C4 Ge1 Si3 in Cm, No. 8; PBEsol; SiC–GeC mixing energy (P63mc endmembers as reference): 9.873 meV atom⁻¹
C3 Ge1 Si2 in Cm, No. 8; SCAN (remark: doubtful: it includes the strain energy of another functional's geometry); SiC–GeC mixing energy (P63mc endmembers as reference): 8.676 meV atom⁻¹
C4 Ge3 Si1 in Cm, No. 8; PET-MAD-S 1.6+D3(BJ) (machine-learned potential); SiC–GeC mixing energy (P63mc endmembers as reference): 8.380 meV atom⁻¹